First-principles data

When the reaction Si-CH3 + NH3 → Si-NH2 + CH4 of one molecule with one Si-CH3 bond in methyl-terminated OSG (SiCOH) with Me/Si ≈ 0.33 (Si30C10O55H30 cell) (scission of one 1.83 Å bond chosen for its low-energy product, with 3 O and 1 C around the attacked silicon and 3 H and 1 Si around the leaving carbon, whose other bonds lie 109°, 112° and 113° from it) is calculated with transition-state theory on r2SCAN+rVV10 (remark: not checked against measurements; the glass is a bond-switching model; no tunnelling or back reaction), the log₁₀(k0/s⁻¹) at 900 °C, with the zero-point term absorbed into the prefactor k0 is 14.3.
When bis(cyclopentadienyl)dihydridomolybdenum adsorbed on a full inhibitor layer of (dimethylamino)trimethylsilane (bound by SiMe3(NMe2) → SiC5H14N* + ½ H2; 2.0 per nm²) on bare Mo(110) (1.54 nm² cell) is calculated with r2SCAN+rVV10 (remark: not checked against measurements; it binds more strongly between the inhibitors), the molecular adsorption energy, E(surface + molecule) − E(surface) − E(molecule) is -0.65 eV.
We ran DFT-r2SCAN on FeB-type zirconium monosilicide (r2SCAN-optimized geometry with lattice parameters b < c < a) and found that its G/A (ballistic) across (001) is 0.230 ×10¹⁵ S/m², its G/A (ballistic) across (100) is 0.243 ×10¹⁵ S/m², its G/A (ballistic) across (010) is 0.247 ×10¹⁵ S/m², its G/A (ballistic) across (110) is 0.243 ×10¹⁵ S/m², its G/A (ballistic) across (101) is 0.242 ×10¹⁵ S/m² and its G/A (ballistic) across (011) is 0.247 ×10¹⁵ S/m².
When the reaction La* + CO(g) → La(CO)* at a top La atom (originally bonded to 9 F) on LaF3(0001) (1.33 nm² cell) is calculated with rev-vdW-DF2//r2SCAN+rVV10 (remark: not checked against measurements), the ligand-uptake reaction energy is -0.31 eV.
When an O vacancy with added NH near the interface of amorphous Al2O3 on amorphous InGaZnO4 (1.5 Å into the amorphous InGaZnO4 from interface 1) is calculated with DFT-r2SCAN (remark: one site in one model; a nearby site is lower; a lower state of another sort isn't counted; a lower structure may be missing; not checked against measurements), the ΔE_pass vs. gas-phase N2 and H2 molecules, negative if exothermic, EF at the mid-gap of a-InGaZnO4 is 0.33 eV and the passivation reaction energy (negative if exothermic) from NH3, releasing H2, Fermi level at mid-gap of amorphous InGaZnO4 is 1.32 eV.
We ran transition-state theory on r2SCAN+rVV10 on MoO2Cl2 adsorbed on a full inhibitor layer of isopropanol (bound by iPrOH + OH* → C3H7O* + H2O; 3.6 per nm²), less one molecule per cell, on a-Al2O3 (7.2 OH/nm²) (simulation cell cross-section 1.11 nm²) (remark: not checked against measurements; one patch of a glass that a learned potential made; the slab has a lower form; with estimated vibrations) and found that its kB T² d ln k_des/dT for molecular desorption at 400 °C is 1.26 eV, its log10 of the desorption prefactor of the molecularly adsorbed species in s⁻¹ at 400 °C is 18.0, its log10 of the molecular desorption rate constant in s⁻¹ at 250 °C is 5.8, its log10 of the molecular desorption rate constant in s⁻¹ at 400 °C is 8.5 and its log10 of the molecular desorption rate constant in s⁻¹ at 550 °C is 10.2.
We ran a mean-field microkinetic model on r2SCAN+rVV10//rev-vdW-DF2 (worse than guessing on published processes) on Al3Sc deposited by thermal ALD on Al/Sc-terminated Al3Sc(111) with sequential exposures to Sc(Me-AMD)3 and then AlH(CH3)2 (doses: 10 Pa for 2 s then 100 Pa for 10 s, with 5 s purges, Me-amd: N,N'-dimethylacetamidinate) (remark: this model missed its lab check; the precursor already loosens a ligand as it lands; the model has no sink for the precursor's carbon, so any that stays limits growth; the cycles deposit an excess of the co-reactant's metal, with solid AlN favoured; the co-reactant alone keeps depositing its own metal) and found that its net per-cycle Al growth at 200 °C is 20 atoms/nm², its net per-cycle Sc growth at 200 °C is 0.00 atoms/nm², its net per-cycle Al growth at 300 °C is 4200 atoms/nm², its net per-cycle Sc growth at 300 °C is 0.00 atoms/nm², its net per-cycle Al growth at 400 °C is 220000 atoms/nm² and its net per-cycle Sc growth at 400 °C is 0.00 atoms/nm².
When the hop of a single Hf impurity into an adjacent Ta vacancy in cubic elemental tantalum [Im-3m] (jump vector (0.5, 0.5, 0.5) in fractional coordinates, jump length 2.86 Å) is calculated with DFT-PBEsol (remark: not checked against measurements), the migration barrier is 0.51 eV.